Calculated properties

According to r2SCAN, Cr<sub>4</sub>Fe<sub>5</sub> [I4/mmm] has an average volume per atom of 12.0 Å³ per atom. According to r2SCAN shifted to the HSE06 gap, Li₃Sc₃Se₈U [R3̄m] has a linear absorption coefficient (direct transitions, 589 nm) of 14 per μm. According to r2SCAN, a neutral Si vacancy in GaSiO3 [P-31m] (Si-rich) has an unrelaxed formation energy E<sub>f</sub> of 15.48 eV. At the GW (G₀W₀@r2SCAN) level, Cu<sub>2</sub>ZnSiSeS<sub>3</sub> [Cm] shows a calculated band gap of 2.34 eV. According to r2SCAN+rVV10 with dielectric-dependent hybrid r2SCAN band edges, tetragonal magnesium silicon arsenide (001) deposited on tetragonal AlGaAs<sub>2</sub> (001) [zincblende (100)], fit 3 (remark: not checked against measurements) has a VBM of MgSiAs<sub>2</sub> relative to AlGaAs<sub>2</sub> of -0.14 eV and a CBM of MgSiAs<sub>2</sub> relative to AlGaAs<sub>2</sub> of -0.02 eV. At the r2SCAN level, VMoAs<sub>4</sub> [Cm] shows a stiffness constant D in the magnon dispersion E = Dq² of 357 meV Å² and a magnetic exchange stiffness (A<sub>ex</sub>) of 1.0 pJ/m. At the r2SCAN level, Mg<sub>2</sub>Ir<sub>2</sub>Ga<sub>3</sub> [C2/m] shows an energy above the convex hull of 43 meV/atom. At the LAK level, TlAgSe<sub>2</sub> [P-31m] shows a net spin moment of 0.00 Bohr magnetons per atom. At the r2SCAN+SOC level, V5NiPt4 [P4/mmm] shows a MAE density of -1.13 MJ/m³ and an anisotropy energy E<sub>ani</sub> of -0.20 meV per magnetic atom. At the r2SCAN level, Ba<sub>6</sub>PtS [R-3] shows a net spin moment of 0.01 Bohr magnetons per atom. At the HSE06+SOC level, SiGe (71.875% Ge)/SiSn (9.375% Sn) grown on Si<sub>0.5</sub>Ge<sub>0.5</sub>(001) (remark: the electron barrier from the first layer into the second missed its lab check) shows a CBM of Si<sub>0.90625</sub>Sn<sub>0.09375</sub> relative to Si<sub>0.28125</sub>Ge<sub>0.71875</sub> of -0.316 eV. At the HSE06 level, a H interstitial in zinc-blende Ge<sub>0.5</sub>Si<sub>0.5</sub> shows a transition level ε(1+/1-) measured from the VBM of 0.51 eV and a transition level ε(1+/1-) measured down from the CBM of 0.59 eV. According to HSE06, TiGeSe<sub>3</sub> [P-1] has a calculated E<sub>g</sub> (monolayer) of 1.55 eV. At the r2SCAN+rVV10 level, cubic cadmium selenide (111)A with a hexagonal AuSn (0001) overlayer (remark: this method failed a lab check: work of separation) shows an interface separation energy of 0.60 J m-2. At the G₀W₀@PBE level, monoclinic lanthanum vanadate (using the r²SCAN-relaxed structure) shows a calculated smallest valence-to-conduction band separation at the same k-point of 5.57 eV. At the r2SCAN with HSE06 band edges level, a native N interstitial in ordered In<sub>0.25</sub>Ga<sub>0.75</sub>N [P-43m] (chemical potential limit: equilibrium with host decomposition phases) (remark: further charges may be stable) shows an E<sub>form</sub> at the VBM (q = +3) of 1.77 eV. According to r2SCAN, Hf<sub>2</sub>MoCo [Fm-3m] (remark: The state that began with all its spins parallel has lost its moments, and lies 31 meV per spin above this order in r2SCAN, which is far less than parallel spins do in the model. So its spins don't follow the model, and none of these values can be relied on) has an asymptotic Curie temperature of -483 K. At the r2SCAN level, the 197Au Mössbauer effect in Sr<sub>2</sub>Pd<sub>3</sub>AuZn<sub>4</sub> [P-4m2] shows a quadrupole splitting (QS) at the Au site of 2.29 mm/s, an EFG tensor eigenvalue V<sub>zz</sub> for Au of 21.6 ×10²¹ V/m² and a quadrupole asymmetry parameter for gold of 0.00. When Mn2Si (phase not stated) is measured, the Curie-Weiss temperature is -5 K. At the r2SCAN level, Mn<sub>2</sub>Si [I4/mmm] (remark: With all its spins parallel, the crystal lies 122 meV per spin above this order in r2SCAN, which is far less than in the model. So its spins don't follow the model, and none of these values can be relied on) shows an asymptotic Curie temperature of -1880 K. According to r2SCAN+rVV10, Cl₂Cs₂S₂U [I4/mmm] has an EFG tensor eigenvalue V<sub>zz</sub> for Cs of -3.20 ×10²¹ V/m², a quadrupole asymmetry parameter for cesium of 0.03, a magnitude of the Cs quadrupole coupling constant of 0.266 MHz, a highest-frequency Cs NQR line of 0.057 MHz, an EFG tensor eigenvalue V<sub>zz</sub> for S of -0.41 ×10²¹ V/m² and a quadrupole asymmetry parameter for sulfur of 0.05. According to r2SCAN+SOC, hole carriers in magnesium ultraphosphate (MgP<sub>4</sub>O<sub>11</sub>) [P2<sub>1</sub>/c] (remark: The holes are so heavy that they may hop rather than move in bands, which the calculation assumes) has a thermopower at 300 K for a doping level of 1e+18 cm⁻³ of 745 μV K⁻¹, a thermopower at 300 K for a doping level of 1e+19 cm⁻³ of 546 μV K⁻¹, a thermopower at 300 K for a doping level of 1e+20 cm⁻³ of 348 μV K⁻¹ and a thermopower at 300 K for a doping level of 1e+21 cm⁻³ of 146 μV K⁻¹. According to r2SCAN, NbWIrPt [Pmmm] has an EFG tensor eigenvalue V<sub>zz</sub> for Nb of 2.00 ×10²¹ V/m², an EFG tensor eigenvalue V<sub>zz</sub> for W of 5.48 ×10²¹ V/m² and a quadrupole asymmetry parameter for tungsten of 0.77. At the r2SCAN+SOC level, Co<sub>3</sub>MnTe<sub>4</sub> [P-43m] shows a Mn orbital moment for magnetization along [110] of 0.048 μ_B, a Te orbital moment for magnetization along [110] of 0.008 μ_B, a Mn orbital moment for magnetization along [1 −1 0] of 0.049 μ_B and a Te orbital moment for magnetization along [1 −1 0] of 0.007 μ_B. According to r2SCAN, moganite-type AlPO4 [P2/c] (at 300 K) has a κ<sub>L</sub>,a of 6.5 W m⁻¹ K⁻¹, a phonon thermal conductivity along b of 3.0 W m⁻¹ K⁻¹ and a lattice thermal conductivity κ<sub>l</sub> in the c direction of 5.3 W m⁻¹ K⁻¹.